Computed values

DFT-r2SCAN gives an O atom (bonded to 1 In and 2 Ga; to 1 In, 2 Ga and 1 Zn without the defect; 2.42 Å from the defect) at an O vacancy (charge 0; the missing O was bonded to 1 In and 2 Ga; nearest metals Ga at 1.7 Å, In at 1.9 Å, Ga at 2.4 Å, In at 3.3 Å and Ga at 3.4 Å) in amorphous InGaZnO4 generated with a cooling rate of 3 K/ps (remark: not checked against measurements; a learned potential made the glass; with the core hole its sign may differ) an O 1s XPS binding energy shift (initial-state approximation) referenced to the mean of all O sites in the defect-free film of 0.30 eV and an O 1s binding energy shift in the initial-state approximation, relative to the same atom without the defect of 0.15 eV.